As2 Cd1 La1 Li1 (P3m1), +1.5% biaxial strain in the (0001) plane, other dimensions held by DSH -> calculated bandgap 1.27 eV
As8 Ge1 Mg4 Sn3 (P1), +1% uniaxial strain along [001] by LC-ωPBE -> calculated bandgap 5.80 eV
Mo1 Nb2 Ru1 (P4/mmm) by PBEsol -> mean atomic volume 15.9 Å³/atom
Cl4 Li1 Lu1 (I4_1/a), +2.4% biaxial strain in the (100) plane by PBEsol -> calculated smallest direct gap 4.619 eV
Mo1 Ta2 Ti1 (Fm-3m) by r²SCAN -> volumetric mass density 12.33 g/cm^3, average distance from each atom to its closest neighbor 2.807 Å, a 6.483 Å, minimum pair distance r_min around Mo sites 2.807 Å
Ag1 Lu1 O2 (P6_3/mmc) by PBEsol -> mean atomic volume 15.4 Å³/atom
Ti3NbCo2 (P4/mmm) by HSE06 -> mean atomic volume 14.3 Å³/atom
As1 Cs1 K2 O4 (I-42m), +1% uniaxial strain along [110], other dimensions held by r²SCAN -> strain energy 0.145 meV atom⁻¹, σ (uniaxial, tension positive) 0.501 GPa
C8H26Al2N4 (P-1), at 3 GPa by rVV10 (remark: doubtful) -> directionally averaged hole effective mass (harmonic mean) 3.115 m0
Au7 Ge1 (Fm-3m) by rMS-RPBEl -> mean atomic volume 17.2 Å³/atom
Lu4 Sn1 Te4 (C2/m) by PET-OMAD-S (machine-learned potential) -> bulk modulus K 27 GPa
CsBrCl2 (P63/mmc) by HSE06 -> mean atomic volume 51.9 Å³/atom
Co8 Ti1 V3 (P-4m2), on the lattice of TiV3Cr8 by PBEsol -> mean density of states in a window of roughly ±0.4 eV centred on EF 1.719 states/eV per atom, spin polarisation in the vicinity of the Fermi level -15.03 %, highest spin moment of any atom 1.105 μ_B
Al1 Ca2 Nb1 O6 (Fm-3m) by HSE06 -> bulk modulus K 193 GPa
O2 Pb1 S2 Sr1 Zn2 (P3m1) by B3LYP -> calculated smallest direct gap 3.754 eV
Al3 As1 Ga3 N5 (Pmm2) by LDA -> mean density of states in a window of roughly ±0.4 eV centred on EF 0.092 states/eV per atom
Cs2 S1 Sn2 Te2 (C2/m) by WC (remark: doubtful: it includes the strain energy of another functional's geometry) -> enthalpy of formation -0.75 eV atom⁻¹
In2 N4 Sc1 Y1 (Pmm2) by optB88-vdW -> directionally averaged hole effective mass (harmonic mean) 1.323 m0
C1 N4 Nb2 Ta3 (P3m1) by HSE06 -> mean atomic volume 10.8 Å³/atom
Cl3 Cs2 Tl1 (Immm) by r²SCAN -> calculated bandgap 4.41 eV
Fe3 Mn2 Ni1 Pt2 (Pmm2) by PBEsol (remark: not the ground state; doubtful: it relaxed to a cell whose proportions differ from the given one's by over 8%) -> lowest zone-centre optic mode frequency (negative when imaginary) 55.16 cm-1
La4RhAg3 (Pmm2) by HSEsol -> mean atomic volume 26.8 Å³/atom
C3H6O (P2_1/c), at 6 GPa by LDA (remark: doubtful) -> directionally averaged hole effective mass (harmonic mean) 3.198 m0
Ag1 Co1 Cu3 (R3m), -2% biaxial strain in the (0001) plane by r²SCAN -> mean density of states in a window of roughly ±0.2 eV centred on EF 0.402 states/eV per atom, spin polarisation in the vicinity of the Fermi level -33.62 %, highest spin moment of any atom 1.943 μ_B, strain energy 11.38 meV atom⁻¹, average in-plane stress (tensile positive) -7.378 GPa